At the one-shot HSE06 on r2SCAN+rVV10 orbitals and geometries level, a free-standing (101) film of 8 cation layers cut from monoclinic (P21/c) Hf0.5Zr0.5O2 (Hf and Zr in alternate planes, with 3 H2O taken up on each face per 41 Å² cell) (remark: not checked against measurements; sensitive to the arrangement of H; the k-mesh can miss a band edge) shows an ionisation energy (mean of both faces) of 6.88 eV, an electron affinity (mean of both faces) of 1.12 eV and a theoretical band gap (counting any surface states) of 5.76 eV. At the one-shot HSE06 on r2SCAN+rVV10 orbitals and geometries level, an unsupported 6-cation-layer ZrO₂ (111) slab cleaved from the monoclinic P21/c phase (no adsorbates, 1 Si_Zr per 49 Å² supercell, dopants in the outermost cation plane) (remark: not checked against measurements; the k-mesh can miss a band edge) shows an ionisation energy (face near the dopants) of 7.97 eV, an ionisation energy (far face) of 7.64 eV, an electron affinity (face near the dopants) of 2.79 eV, an electron affinity (far face) of 2.46 eV and a theoretical band gap (counting any surface states) of 5.18 eV. According to r2SCAN+rVV10, a free-standing (110) film of 6 cation layers cut from rutile (P42/mnm) GeO2 (2×1 cell, bare, doped with 2 Y for Ge and 1 O vacancy per 36 Å² cell, dopants in the second cation layer) (remark: not checked against measurements; the k-mesh can miss a band edge) has an ionisation energy (face near the dopants) of 7.70 eV, an ionisation energy (far face) of 8.17 eV, an electron affinity (face near the dopants) of 5.75 eV, an electron affinity (far face) of 6.21 eV and a theoretical band gap (counting any surface states) of 1.95 eV. At the one-shot HSE06 on r2SCAN+rVV10 orbitals and geometries level, a free-standing (-111) film of 6 cation layers cut from monoclinic (P21/c) HfO2 (2×1 cell, bare, doped with 2 La for Hf and 1 O vacancy per 87 Å² cell, dopants in the outermost cation layer) (remark: not checked against measurements; the k-mesh can miss a band edge) shows an ionisation energy (face near the dopants) of 6.75 eV, an ionisation energy (far face) of 7.60 eV, an electron affinity (face near the dopants) of 1.53 eV, an electron affinity (far face) of 2.38 eV and a theoretical band gap (counting any surface states) of 5.22 eV. According to r2SCAN+rVV10, a substrate-free HfO₂ film with a thickness of 6 cation layers, cut parallel to the (100) plane of the polar Pca21 crystal (polar axis along c, 1×2 supercell, clean surfaces, 2 Dy substituting for Hf in the second cation layer, 1 O vacancy, both per 51 Å² supercell) (remark: not checked against measurements; the k-mesh can miss a band edge; 4f levels left out) has an ionisation energy (face near the dopants) of 7.62 eV, an ionisation energy (far face) of 7.67 eV, an electron affinity (face near the dopants) of 3.31 eV, an electron affinity (far face) of 3.36 eV and a theoretical band gap (counting any surface states) of 4.31 eV. At the one-shot HSE06 on r2SCAN+rVV10 orbitals and geometries level, an unsupported 6-cation-layer ZrO₂ (111) slab cleaved from the monoclinic P21/c phase (bare, defects per 49 Å²: 1 Sr on Zr and 1 V_O, dopant position: middle layers) (remark: not checked against measurements; the k-mesh can miss a band edge) shows an ionisation energy (face with the higher vacuum level) of 7.84 eV, an ionisation energy (face with the lower vacuum level) of 7.53 eV, an electron affinity (face with the higher vacuum level) of 2.74 eV, an electron affinity (face with the lower vacuum level) of 2.43 eV and a theoretical band gap (counting any surface states) of 5.10 eV. At the one-shot HSE06 on r2SCAN+rVV10 orbitals and geometries level, an unsupported 6-cation-layer ZrO₂ (001) slab cleaved from the monoclinic P21/c phase (bare 2×1 supercell of 54 Å² with 1 Ce substituting for Zr, dopants in cation layer 2 from the surface) (remark: not checked against measurements; the k-mesh can miss a band edge) shows an ionisation energy (face near the dopants) of 8.89 eV, an ionisation energy (far face) of 8.81 eV, an electron affinity (face near the dopants) of 4.30 eV, an electron affinity (far face) of 4.22 eV and a theoretical band gap (counting any surface states) of 4.59 eV. At the r2SCAN+rVV10 level, a freestanding (110)-oriented rutile GeO₂ (P42/mnm) film 6 cation layers thick (2x1 slab supercell without adsorbates) (remark: the same calculation in HSE06 missed its lab check; the k-mesh can miss a band edge) shows an ionisation energy (from the bulk band edge, mean of both faces) of 8.49 eV. At the one-shot HSE06 on r2SCAN+rVV10 orbitals and geometries level, a freestanding (112)-oriented tetragonal HfO₂ (P42/nmc) thin film with a thickness of 8 cation layers (3.6 × 3.6 × 5.2 Å cell setting, each surface with 1 × (2 N in place of 3 O) per 36 Å² cell) (remark: not checked against measurements; it may have no barrier to the lower form; only metastable; the k-mesh can miss a band edge) shows an ionisation energy (mean of both faces) of 6.09 eV and an electron affinity (mean of both faces) of 1.38 eV. At the one-shot HSE06 on r2SCAN+rVV10 orbitals and geometries level, a substrate-free ZrO₂ film with a thickness of 6 cation layers, cut parallel to the (001) plane of the polar Pca21 crystal (P ∥ c, 1×2 lateral cell, 2 OH⁻ on the positive end and 2 H⁺ on the negative end, 1 Zr replaced by Nb and 1 O replaced by N per 53 Å² cell, dopants in cation layer 1 counted from the positive face) (remark: not checked against measurements; includes a lasting rearrangement of the host; sensitive to the arrangement of H; the k-mesh can miss a band edge) shows an ionisation energy (polarization's positive face) of 7.38 eV, an ionisation energy (polarization's negative face) of 6.63 eV, an electron affinity (polarization's positive face) of 2.59 eV, an electron affinity (polarization's negative face) of 1.85 eV and a theoretical band gap (counting any surface states) of 4.79 eV. At the r2SCAN+rVV10 level, a free-standing (0001) film of 4 cation layers cut from hexagonal (P-3m1) La₂O₃ (2×2, 1 × (3 O → 2 N) exchanges per face per 53 Å² cell, cell for indices 3.9 × 3.9 × 6.1 Å) (remark: not checked against measurements; the k-mesh can miss a band edge) shows an ionisation energy (mean of both faces) of 4.12 eV, an electron affinity (mean of both faces) of 2.16 eV and a theoretical band gap (counting any surface states) of 1.96 eV. At the r2SCAN+rVV10 level, a freestanding (101)-oriented tetragonal Hf₀.₅Zr₀.₅O₂ (P42/nmc) thin film with a thickness of 6 cation layers (Miller indices for a 3.6 × 3.6 × 5.2 Å cell, alternating Hf and Zr planes, unpassivated, 2 Dy_Hf + 1 V_O per 45 Å² cell, dopants in the surface cation layer) (remark: not checked against measurements; the doped film is only metastable; the k-mesh can miss a band edge; 4f levels left out) shows an ionisation energy (face near the dopants) of 6.93 eV, an ionisation energy (far face) of 7.06 eV, an electron affinity (face near the dopants) of 2.65 eV, an electron affinity (far face) of 2.77 eV and a theoretical band gap (counting any surface states) of 4.29 eV.